Mn5O12V4 [C2/c] / r2SCAN+U / lowest optical phonon frequency ω_opt(Γ) 92 1/cm
CaCu2Si2 [I4/mmm] / PBEsol / lowest optical phonon frequency ω_opt(Γ) 107 1/cm / frequency of the highest optical mode at q = 0 neglecting LO–TO splitting 409 1/cm / vibrational frequency of calcium moving in phase with its own copies 187.7 1/cm
fresnoite-type O8Rb2V3 / r2SCAN+U / lowest optical phonon frequency ω_opt(Γ) 35 1/cm
Na2PdSe2 [Cmc2_1] / r2SCAN / lowest optical phonon frequency ω_opt(Γ) 26 1/cm / frequency of the highest optical mode at q = 0 neglecting LO–TO splitting 237 1/cm
orthorhombic Cr2Mo3O12 [Pbcn] / r2SCAN+U / lowest optical phonon frequency ω_opt(Γ) 28 1/cm
monoclinic Gd2MoO6 / r2SCAN+U / lowest optical phonon frequency ω_opt(Γ) 74 1/cm
Ca3Ge2P4 [P2_1/c] / r2SCAN+rVV10 / lowest optical phonon frequency ω_opt(Γ) 56 1/cm / highest Γ-point phonon frequency including LO–TO splitting 399 1/cm / max. principal static dielectric constant εs 16.3
GdNaO4Ti [Pbcm] / r2SCAN+U / lowest optical phonon frequency ω_opt(Γ) -83 1/cm
CrLiO7P2 [C2] / r2SCAN+U / lowest optical phonon frequency ω_opt(Γ) 50 1/cm
BaCu2S4Sn [P3_121] / r2SCAN+rVV10 / lowest optical phonon frequency ω_opt(Γ) 44 1/cm / highest Γ-point phonon frequency including LO–TO splitting 372 1/cm / max. principal static dielectric constant εs 11.6
Gd2MgO4 [Pnma] / r2SCAN / lowest optical phonon frequency ω_opt(Γ) 49 1/cm
Cu3TaTe4 [P-43m] / r2SCAN+rVV10 / lowest optical phonon frequency ω_opt(Γ) 64 1/cm / highest Γ-point phonon frequency including LO–TO splitting 228 1/cm / average frequency of the IR-active modes 120 1/cm
AlO3V [R-3] / r2SCAN+U / lowest optical phonon frequency ω_opt(Γ) 245 1/cm
LaMnNbO6Sr [Pc] / r2SCAN / lowest optical phonon frequency ω_opt(Γ) 82 1/cm
BeTe4Zn3 [P-43m] / r2SCAN+rVV10 / lowest optical phonon frequency ω_opt(Γ) 59 1/cm / highest Γ-point phonon frequency including LO–TO splitting 428 1/cm / average frequency of the IR-active modes 168 1/cm
MgHgSe2 [I-42d] / r2SCAN+rVV10 / lowest optical phonon frequency ω_opt(Γ) 26 1/cm / highest Γ-point phonon frequency including LO–TO splitting 314 1/cm
Cd5OS4 [I-4m2] / r2SCAN+rVV10 / lowest optical phonon frequency ω_opt(Γ) 36 1/cm / highest Γ-point phonon frequency including LO–TO splitting 410 1/cm / average frequency of the IR-active modes 247 1/cm
CrO6SbSn [P4_2nm] / r2SCAN+U / lowest optical phonon frequency ω_opt(Γ) 114 1/cm
SnS2 [Fd-3m] / r2SCAN+rVV10 / lowest optical phonon frequency ω_opt(Γ) 63 1/cm / highest Γ-point phonon frequency including LO–TO splitting 340 1/cm / 1/ε∞ − 1/ε_0 0.0748
HgMg2S3 [Fdd2] / r2SCAN+rVV10 / lowest optical phonon frequency ω_opt(Γ) 28 1/cm / highest Γ-point phonon frequency including LO–TO splitting 410 1/cm / average frequency of the IR-active modes 99 1/cm
As2FeS4 [Pnma] / r2SCAN / lowest optical phonon frequency ω_opt(Γ) 38 1/cm
O7Sc2Ti2 [C2/m] / PBEsol / lowest optical phonon frequency ω_opt(Γ) 96 1/cm / frequency of the highest optical mode at q = 0 neglecting LO–TO splitting 870 1/cm
Cd4O3(OH)2 [P-3m1] / r2SCAN+D4 / lowest optical phonon frequency ω_opt(Γ) 50 1/cm / highest Γ-point phonon frequency including LO–TO splitting 3790 1/cm / out-of-plane ε0 8.78
MoO5P [Cc] / r2SCAN+U / lowest optical phonon frequency ω_opt(Γ) 112 1/cm
Ag2NiMnO4 [P2/c] / r2SCAN+U / lowest optical phonon frequency ω_opt(Γ) 83 1/cm
GeK4Se4 [Pnma] / r2SCAN+rVV10 / lowest optical phonon frequency ω_opt(Γ) -7 1/cm / highest Γ-point phonon frequency including LO–TO splitting 290 1/cm / 1/ε∞ − 1/ε_0 0.1293
GdNaO6Ti2 [Pmc2_1] / r2SCAN+U / lowest optical phonon frequency ω_opt(Γ) 114 1/cm
SbSc5Te4 [R-3m] / r2SCAN+rVV10 / lowest optical phonon frequency ω_opt(Γ) 64 1/cm / frequency of the highest optical mode at q = 0 neglecting LO–TO splitting 227 1/cm
BaBi2Rh [Cmcm] / PBEsol / lowest optical phonon frequency ω_opt(Γ) 25 1/cm / frequency of the highest optical mode at q = 0 neglecting LO–TO splitting 182 1/cm / RMS phonon frequency 101.6 1/cm
K4MnO4 [P-1] / r2SCAN / lowest optical phonon frequency ω_opt(Γ) 68 1/cm
NaCo2(SeO4)2(OH)·H2O [Cm] / r2SCAN+U / lowest optical phonon frequency ω_opt(Γ) 106 1/cm
MnP-type PtSi / r2SCAN / lowest optical phonon frequency ω_opt(Γ) -29 1/cm / frequency of the highest optical mode at q = 0 neglecting LO–TO splitting 411 1/cm